DFT results

With r2SCAN+D4, we obtain for beta-Ga2O3 (C2/m) a lowest optical phonon at the zone centre (negative if imaginary) of 111.7 cm⁻¹, a mean electronic relative permittivity of 3.759 and a long-wavelength refractive index (mean over directions) of 1.939. Experimentally, it has an electronic permittivity of 3.72 (square of refractive index) and a refractive index of 1.95 (β, at 589 nm).
With r2SCAN+rVV10, we obtain for SiC (P-6m2) (-1% uniaxial strain along [11-20]) a mean transverse strain of 0.178 %.
With MS-PBEl, we obtain for hexagonal NbS (P-6m2) a density of states within about 0.4 eV of the Fermi level of 0.598 states/eV per atom.
With AM05, we obtain for tetragonal Ti4N5 (I4/m) a density of states within about 0.2 eV of the Fermi level of 0.231 states/eV per atom.
Calculations on tetragonal Pb4MgS3Se2 (I4mm) with DFT-LDA yield a hole mass (harmonic mean over directions) of 0.164 m_e.
With GGA-PBEsol, we obtain for rhombohedral NaLaO2 (R3m) (remark: doubtful: the cell is unstable against strain in DFT) an elastic constant C11 of 135.4 GPa, an elastic constant C12 of 77.43 GPa, an elastic constant C13 of 7.39 GPa, an elastic constant C33 of 102.4 GPa and an elastic constant C44 of -101.5 GPa.
With r2SCAN+rVV10, we obtain for trigonal Ta2WSnS8 (P3m1) (remark: without LO-TO splitting) a highest zone-center phonon frequency of 414 cm⁻¹.
Calculations on CsKCu2Cd2S4 (Cmm2) with HSE yield a density of 4.034 g/cm³, a mean distance to the nearest neighbour of 2.497 Å, a lattice constant a of 6.678 Å, a lattice constant b of 14.17 Å, a lattice constant c of 5.675 Å and a mean distance from Cs to its 18 nearest neighbours of 3.979 Å.
With PBEsol+DMFT, we obtain for baddeleyite TiO2 a calculated band gap of 3.66 eV. In experiments on TiO2 (phase not stated), the band gap is 3.2 eV (pure).
Calculations on trigonal KScCdF6 (P312) with r2SCANh yield a volume of 17.2 Å³ per atom.
With vdW-DF3-opt1, we obtain for Zr3SiSe (Cmcm) (+1.6% biaxial strain in the (001) plane) a volume of 20.7 Å³ per atom.
With GGA-PBEsol, we obtain for spinel CdAl2O4 a lowest optical phonon at the zone centre (negative if imaginary) of 136.5 cm⁻¹, a mean electronic relative permittivity of 3.769, a long-wavelength refractive index (mean over directions) of 1.941 and a birefringence (extraordinary less ordinary index) of 0.000.